Computed values

Within LAK on r2SCAN geometries, a Zn atom (neighbours O at 1.95, 1.95, 1.96 and 2.00 Å; nearest metal In at 3.00 Å; 4.76 Å from the defect) at an O vacancy (charge +1; the missing O was bonded to 2 Ga and 1 Zn; nearest metals Ga at 1.8 Å, Zn at 2.0 Å, Ga at 2.6 Å, Ga at 3.0 Å and Zn at 3.5 Å) in amorphous InGaZnO4 cooled from the melt at 3 K/ps (remark: a learned potential made the glass; this form is never the stable one in HSE06) is found to have a spin-up minus spin-down s-electron count in the atomic PAW sphere of 0.003 electrons, a p-projected spin density integrated over the atomic PAW sphere of 0.003 electrons and a d-projected spin population within the atomic PAW sphere of 0.004 electrons.